## Al2Fe3Ge (C2/m, No. 12), transition: Néel
r2SCAN disordered spins results
mean-field Néel temperature T_N from disordered spin configurations: 754 K